Relaxed structures from a DFT study of the recoil ejection of GaF2 from the surface of a rearranged form of amorphous InGaZnO4 with OH, then modified (added HF: 6.9 per nm²)

They can include metastable forms, forms that only their symmetry keeps from distorting, and reference structures, such as a clean host or a free molecule. Many lattices were held, and may come from another functional. Learned potentials proposed many of the starting structures, and made any amorphous part.

A slab (8 F, 12 Ga, 22 H, 12 In, 55 O and 12 Zn atoms), relaxed in r2SCAN with the first 49 atoms held:
121
Lattice="10.829 0 0 0.3179 10.7511 0 0 0 26.6" pbc="T T F"
H 6.159 1.301 2.038
H 9.985 6.903 2
O 6.706 1.677 2.732
H 1.831 8.44 2.737
O 10.09 6.826 2.95
O 8.868 9.608 3.05
H 6.772 5.285 3.134
O 2.513 8.651 3.381
H 3.297 10.146 3.561
Zn 3.717 7.121 3.902
Zn 6.086 3.032 4.03
O 6.423 4.947 3.963
O 2.601 5.678 4.016
In 7.698 0.346 4.124
Zn 0.766 6.134 4.088
Ga 9.493 8.29 4.071
O 3.888 10.652 4.162
O 5.386 7.717 4.442
O 4.489 2.702 5.114
O 0.259 7.92 5.051
O 1.716 3.176 5.243
Zn 1.709 9.127 5.236
Ga 4.83 9.322 5.173
O 7.258 2.042 5.269
In 2.622 1.39 5.402
H 9.552 5.044 5.396
O 10.501 5.272 5.447
O 6.345 10.305 5.376
O 8.415 7.617 5.45
In 3.377 4.463 5.578
In 6.727 6.307 5.645
O 9.246 10.389 5.787
O 0.994 0.127 5.881
O 3.435 8.629 6.243
In 5.629 1.426 6.6
O 8.09 4.944 6.619
O 4.987 5.459 6.582
Ga 10.218 0.599 6.681
O 9.913 2.411 6.734
Zn 8.079 2.971 6.749
In 10.23 7.105 6.838
In 7.68 9.351 6.783
In 0.573 3.853 6.89
O 3.678 0.929 7.12
O 2.184 5.177 7.183
Zn 4.381 7.154 7.381
O 6.287 7.765 7.385
O 6.467 2.804 7.964
Zn 2.419 8.977 7.968
O 0.532 8.562 7.82
O 6.719 0.153 8.012
Zn 5.739 4.572 8.194
O 10.48 5.469 8.192
O 1.4 2.298 8.28
O 8.774 8.136 8.359
O 9.87 0.315 8.574
Ga 8.814 4.93 8.746
Ga 2.857 1.276 8.767
O 3.312 7.392 8.942
Ga 7.119 7.472 9.044
O 8.852 3.103 9.102
Ga 10.166 9.265 9.114
In 2.261 5.444 9.212
O 2.683 10.344 9.25
O 7.125 5.633 9.258
In 7.447 1.499 9.413
O 4.196 4.605 9.397
In 10.616 2.135 9.605
O 3.585 1.901 10.419
O 6.144 8.3 10.365
F 8.544 9.769 10.39
O 0.961 3.866 10.475
Zn 4.232 7.855 10.573
Ga 4.633 3.419 10.693
H 1.002 7.342 10.664
O 11.032 8.799 10.682
O 9.198 5.254 10.768
O 1.336 6.412 10.802
Zn 1.717 9.974 10.831
O 6.454 3.212 10.947
O 6.272 0.527 11.035
H 5.309 0.695 10.963
F 8.84 1.482 11.102
O 0.716 1.065 11.368
Ga 7.647 4.581 11.471
Ga 7.009 9.467 11.52
Ga 10.88 5.262 11.582
F 3.097 8.957 11.759
F 4.362 6.451 11.911
H 10.819 0.833 11.986
In 2.001 2.75 11.967
H 5.701 6.082 12.183
O 3.727 3.967 12.251
H 3.729 4.952 12.29
Zn 10.033 8.446 12.294
O 6.664 5.853 12.439
Zn 7.079 1.92 12.564
O 8.101 8.471 12.663
O 10.553 6.657 12.906
O 5.593 9.75 12.908
O 8.148 3.531 12.974
O 0.427 3.927 12.987
H 9.097 3.386 13.112
F 10.561 10.128 13.233
H 5.58 10.699 13.241
H 2.683 9.455 13.418
H 8.913 0.07 13.515
F 5.385 1.473 13.491
O 2.76 1.682 13.649
Ga 7.354 7.097 13.617
O 8.024 0.51 13.665
H 3.751 1.717 13.673
H 9.995 6.405 13.667
H 5.577 9.095 13.651
H 2.456 0.72 13.831
H 0.566 4.287 13.874
H 1.314 10.012 13.93
O 2.282 10.054 14.078
H 7.599 0.105 14.429
F 5.964 7.79 14.533
F 8.571 6.368 14.7
